Simulation summary

SnSi3 in P2/m, no. 10 was studied in r²SCAN, where its unit-cell parameter a equals 5.720 Å, its b equals 4.039 Å, its unit-cell parameter c equals 8.068 Å and its interaxial angle β in the conventional cell equals 90.24 °.
MnAs in Pnma, no. 62 was studied in MACE-MPA-0 (machine-learned potential), where its atomic volume equals 14.6 Å^3/atom.
Within revTPSS, Hf5Zr3C2N6 in Pm, no. 6 (remark: doubtful: it includes the strain energy of another functional's geometry) is found to have a heat of formation of -1.70 eV per atom.
Within r²SCAN, In4P3As in Cm, no. 8 is found to have a unit-cell parameter a of 15.61 Å, a b of 4.204 Å, a unit-cell parameter c of 7.277 Å, a mass per unit volume of 4.931 g/cm³, an average nearest-neighbor distance of 2.567 Å and an interaxial angle β in the conventional cell of 117.8 °.
A sheet of InS in P63/mmc (2 layers) was studied in revPBE+D3(BJ), where its valence band maximum below the vacuum level equals 6.05 eV.
The (010) face of KY2AgO4 in C2/m, no. 12 (8.6 Å slab) was studied in GGA-PBEsol, where its average nearest-neighbor distance equals 2.175 Å, its film thickness measured between the outermost atomic centers equals 7.246 Å and its min. internuclear distance equals 2.017 Å.
The (110) face of C in Fd-3m, no. 227 (H-passivated thin film, t = 3.8 Å) was studied in DFT-LDA, where its electron affinity equals 0.68 eV.
Within r²SCAN+D3(BJ), a neutral Sb vacancy (site 1 of 4) in Sb6SSe4Te4 in Cm (30-atom cell, from the pure elements) is found to have an energy of formation of 1.38 eV.
Within MACE-MPA-0+D3(BJ) (machine-learned potential), a neutral Cs vacancy in CsBr in I4/mmm (under -1.5% of biaxial strain in the (001) plane, 32-atom cell, Br-rich) is found to have an energy of formation of -1.10 eV.
Within GGA-PBE, the (10-10) face of wurtzite GaP in P63mc, no. 186 (6.6 Å slab) is found to have a valence band maximum below the vacuum level of 5.31 eV. Measurements on GaP (F-43m) find an ionisation energy of 5.86 eV.
Ba4TiNbSn2O12 in I4/mmm was studied in MACE-MPA-0 (machine-learned potential), where its atomic volume equals 14.3 Å^3/atom.
Neutral N_i in willemite-II Si3N4 (28-atom simulation cell) was studied in GGA-PBEsol, where its total magnetic moment per cell equals 1 μB and its largest local spin magnetic moment μ_spin equals 0.321 μB.